{"formula": "Ir2RhCoAl4", "sg": "P4/mmm", "xc": "SevenNet-l3i5 (machine-learned potential)", "shear modulus (VRH average) [GPa]": 66.21, "Young's modulus (Voigt–Reuss–Hill average) [GPa]": 178.9, "elastic constant C11 [GPa]": 245.4, "elastic constant C12 [GPa]": 177.8, "elastic constant C13 [GPa]": 175.4, "elastic constant C33 [GPa]": 252.9}
{"formula": "GeSi2O6", "sg": "C222", "case": "-0.5% uniaxial strain along [001]", "xc": "GLLB-SC", "effective mass of electrons [m0]": 0.59}